Calculated properties

formula & space group & case & method & remark & result \\
\hline
P-4m2 InAlP2 doped with 1.4×10^21 cm^-3 C on P sites (6.25% substitution) & - & long-range-ordered alloy, regularly spaced neutral dopants, constrained to the pristine r2SCAN cell, no SO coupling & LAK on r2SCAN geometries & not checked against measurements & Fermi level depth below the valence band maximum (undoped host, rigid-band approximation, same hole concentration) 0.282 eV; rigid-band density of states at the Fermi level of the undoped host at the same hole concentration 9.7e+21 per eV per cm³ \\
rhombohedral lanthanum aluminate & R-3c, no. 167 & Mn-on-Al substitution, total magnetization (μB): 3 for q = +1, 4 for q = 0 & DD-r2SCAN & such values missed their lab check & vertical optical emission energy, conduction band to defect, charge +1 before capture 1.88 eV; vertical photoionisation energy for electron release from charge state 0 4.73 eV; vertical luminescence energy for valence-band hole capture, initial defect charge 0 1.51 eV; vertical photoionization energy for hole emission from charge state +1 4.36 eV \\
pristine Ta-terminated θ-TaN (0001) surface & - & ordered monolayer of the thiol C4H10S (R-SH → RS* + ½ H2, R = butyl), 3.84 molecules/nm², 2 per cell & rev-vdW-DF2 & not checked against measurements; the uncoated surface has a lower, rebuilt form & energy change per molecule on reaction of the gas with the uncoated surface (negative if energy is released) -3.21 eV; monolayer formation energy per unit area from the uncoated surface and the gas (negative if favourable) -12.3 eV/nm² \\
amorphous indium-zinc oxide (1:5 In:Zn) & - & Zn atom (bonded to 3 O; 3.54 Å from the defect) at an O vacancy with one H 4.0 Å away (charge -1; as H on metal; the missing O was bonded to 4 Zn; the metals nearest to the vacant site are In at 1.9 Å, Zn at 2.0 Å, Zn at 2.0 Å, Zn at 2.0 Å and In at 3.2 Å) & DFT (r2SCAN) & not checked against measurements; a learned potential made the glass; it may ionize in a larger cell; metals trap two of the electrons, and in HSE06 such forms are almost never as stable as charge +1; without the cell's charged background, about 0.2 eV higher per unit of positive charge; with the core hole its sign may differ & initial-state Zn 1s core-level binding energy shift relative to the Zn average in the defect-free film 0.92 eV; initial-state contribution to the Zn 1s binding energy shift, referenced to the same atom with no defect present 0.07 eV \\
Mo on the Ti site at the (113) twin boundary in C54 TiSi2 & - & Ti replaced by the solute 0.5 Å from the plane of the boundary, one solute every 0.72 nm², axes a, b, c in order of increasing length & DFT (r2SCAN) & not checked against measurements & energy change on moving the solute from a substitutional site in bulk TiSi2 to the segregation site 0.31 eV \\
GaN (gallium nitride) & - & S-on-N substitution next to a N-site vacancy, total magnetization (μB): 1 for q = +1, 0 for q = 0 & DD-r2SCAN + one-dimensional multiphonon theory with HSE06 coupling & such values missed their lab check badly, and real capture can be far faster & direct non-radiative multiphonon capture cross-section for electrons at 300 K, defect initially in charge state +1 1.3e-14 cm² \\
gaseous GaMeCl & - & name: chloro(methyl)gallium & G0W0@ωB97X-D3(BJ)//ωB97X-D3(BJ) & not checked against measurements & binding energy of occupied level 1 counted down from the HOMO, degenerate levels counted once 8.2 eV; binding energy of occupied level 2 counted down from the HOMO, degenerate levels counted once 11.0 eV; binding energy of occupied level 3 counted down from the HOMO, degenerate levels counted once 11.4 eV; binding energy of occupied level 4 counted down from the HOMO, degenerate levels counted once 11.5 eV; binding energy of occupied level 5 counted down from the HOMO, degenerate levels counted once 11.9 eV; binding energy of occupied level 6 counted down from the HOMO, degenerate levels counted once 14.1 eV \\
pre-reaction complex of the gas-phase ligand exchange WO2(CH3)Cl + Al(CH3)3 → WO2(CH3)2 + Al(CH3)2Cl & - & calculated as a singlet & PBE0-D3(BJ)//ωB97X-D3(BJ) & not checked against measurements & H_rel (298 K, separated reactants as zero) -74.5 kJ/mol \\
elementary step MoF6* → MoF5* + F* on O-covered Mo(321) with 10.8 preadsorbed O atoms per nm² & - & surface cell area 1.11 nm² & harmonic transition-state theory on rev-vdW-DF2 & this method missed its lab check on clean surfaces' barriers; the layer rearranges into a higher form than its reference, and a lower one may exist; may be too fast, as any rise to the separated fragments isn't counted; further bonds break past the saddle & log10 of the reactive sticking coefficient at 300 °C, neglecting site blocking by the layer 0.0 \\
clean Ir(111) & - & band of the antisymmetric deformation of CH3 bonded to N (mixed with the umbrella of CH3 bonded to N; the lower in wavenumber of 2 such; one mode per cell) at the reacting site after the step Ti(NMe2)4 → Ti(NMe2)3* + NMe2*, cell area 1.0 nm² & r2SCAN+rVV10 & not checked against measurements; the product may have lower forms & infrared intensity per cell for polarization perpendicular to the surface 0.0 km/mol \\
clean diamond C(100)(2×1), symmetric-dimer reconstruction & - & Cl atom (bonded to Hf; Cl-Hf 2.35 Å) of intact adsorbed HfCl4, coverage 0.99 × 10¹⁴ cm⁻² & r2SCAN+rVV10 & a lower magnetic state wasn't used & height z (z = 0 at the top heavy atom of the adsorbate-free surface) 4.5 Å \\
the aqueous conversion of [Sc(C4H5O6)(H2O)6]²⁺ (dodecahedral, singlet, ligand bound by 1 alcohol OH and 1 carboxyl O, protonated at alcohol O, carboxyl O and coordinated alcohol O) to [Sc(C4H5O6)(H2O)7]²⁺ (square antiprismatic, singlet, ligand bound by 1 carboxyl O, protonated at alcohol O ×2 and carboxyl O) & - & balanced by liquid water; ligand, in any protonation state: L-tartrate & LC-ωPBE-D3(BJ)/SMD//B3LYP-D4 with no outer waters & not checked against measurements & change in standard Gibbs free energy at 25 °C 14.9 kJ/mol \\
amorphous mixed oxide of indium, gallium and zinc in the atomic proportions 4:1:1 & - & O atom (neighbours Zn at 1.90 Å (which has 3 O), In at 2.11 Å (5 O), In at 2.14 Å (6 O), In at 2.46 Å (6 O); 2.28 Å from the defect) at an O vacancy (charge +2; the missing O was bonded to 2 In and 1 Zn; nearest metals In at 2.3 Å, Zn at 2.4 Å, In at 2.6 Å, Zn at 2.9 Å and In at 3.1 Å) & LAK ΔSCF on r2SCAN geometries & not checked against measurements; a learned potential made the glass; without the cell's charged background, about 0.2 eV higher per unit of positive charge & O 1s core-level binding energy shift relative to the O average in the defect-free film 0.09 eV \\
4H-silicon carbide & P6_3mc, no. 186 & Si-on-C antisite defect next to an interstitial O atom, C_h site, net magnetic moment 0 μB at q = +2 and 1 μB at q = +1, not the lowest-energy form but a metastable one at q = +1 & HISS & one charge is never the lowest (negative U); other motions may carry the capture; the carrier changes its orbital on the way; such barriers missed their lab check, and real ones can be far lower & Marcus-theory energy barrier to electron capture, initial charge +2 0.04 eV \\
Ru2Al3 intermetallic & I4/mmm, no. 139 & Ge-on-Ru substitution & RPBE on r2SCAN geometries & not checked against measurements & dissolution energy of Ge with elemental bulk Ge and Ru as reference states 2.29 eV \\
alpha-PdCl2(110) & - & reaction Pd* + 2 Cl* + 2 Hhfac(g) → Pd vacancy + Pd(hfac)2(g) + 2 HCl(g) at a top Pd atom (originally bonded to 4 Cl), 1.55 nm² surface cell & r2SCAN+rVV10 & this method missed its lab check on which materials etch & overall reaction energy, normalized per atom removed 3.64 eV \\
thermal atomic layer deposition of Rh on Rh(100) using [RhCl(CO)2]2 and N2H4 & - & doses: 10 Pa for 2 s then 100 Pa for 10 s, with 5 s purges & a mean-field microkinetic model on optB88-vdW//rev-vdW-DF2 (worse than guessing on published processes) & this model missed its lab check; depends on steps whose barriers are unknown; the model has no sink for the precursor's carbon, so any that stays limits growth; unlimited, CVD-like growth from an endless supply of gas & net areal density of Rh atoms added per cycle at 300 °C 66 atoms/nm²; net areal density of Rh atoms added per cycle at 400 °C 1900 atoms/nm² \\
a 5-atom Nb cluster on Al(111) & - & unreacted with the surface & DFT (PBEsol) & the same calculation in r2SCAN+rVV10 missed its lab check; rests on an intact structure that is metastable against reacting with the surface & heaped or upright minus flat-lying energy difference 0.27 eV \\
Co50W50 in the amorphous state & - & melt-quenched, collinear ferromagnetic initialisation & DFT (PBEsol) & a learned potential made the glass & density (ρ) 15.6 g/cc \\
α-alumina & R-3c, no. 167 & Ir-on-Al substitution, charge +2, spin 1, about C1 symmetry, nucleus: Ir with 6 O at 1.87 to 1.98 Å, part of the defect and with the most spin & PBEsol on HSE06 geometries & transition-metal guests' couplings missed their lab check; the orbital term is left out, and may be large; the isotropic part lacks core polarization & anisotropic ¹⁹³Ir hyperfine constant b (A∥ = a + 2b) 9.86 MHz \\
amorphous indium-zinc oxide (2:1 In:Zn) & - & Zn atom (bonded to 4 O at 1.89 to 2.47 Å), pristine, quenched model 3 & LAK on r2SCAN geometries & such values missed their lab check; a learned potential made the glass & zinc-67 quadrupolar coupling C_Q 48.6 MHz \\
amorphous gallium-zinc oxide (1:1 Ga:Zn) & - & O atom (bonded to 2 Ga and 1 Zn; 3.16 Å from the defect) at interstitial H (charge -1; as a hydroxyl; nearest metals Zn at 2.5 Å, Zn at 2.6 Å, Zn at 3.0 Å, Ga at 3.0 Å and Zn at 3.2 Å) & DFT (r2SCAN) & not checked against measurements; a learned potential made the glass; metals trap two of the electrons; without the cell's charged background, about 0.2 eV higher per unit of positive charge; with the core hole its sign may differ & initial-state O 1s core-level binding energy shift relative to the O average in the defect-free film -0.14 eV; initial-state contribution to the O 1s binding energy shift, referenced to the same atom with no defect present -0.26 eV \\
amorphous In-Ga-Zn oxide (In:Ga:Zn = 3:1:1) & - & Zn atom (bonded to 4 O; 3.91 Å from the defect) at interstitial H (charge -1; as H on metal; nearest metals In at 1.9 Å, In at 2.2 Å, Ga at 2.8 Å, Zn at 2.9 Å and In at 2.9 Å) & DFT (r2SCAN) & not checked against measurements; a learned potential made the glass; usually not the lowest form at this charge; without the cell's charged background, about 0.2 eV higher per unit of positive charge; with the core hole its sign may differ & initial-state Zn 1s core-level binding energy shift relative to the Zn average in the defect-free film -0.05 eV; initial-state contribution to the Zn 1s binding energy shift, referenced to the same atom with no defect present -0.23 eV \\
RuO2 (ruthenium dioxide) & P4_2/mnm, no. 136 & interstitial C atom, metastable site, C coordinated by 3 O, Ru host atoms relaxed off their lattice sites, 1.12 Å from nearest ideal Ru site & DFT (r2SCAN) & run without spin, though r2SCAN would give the crystal moments; rough, from a coarse k-mesh & relaxation volume 5.8 Å3 \\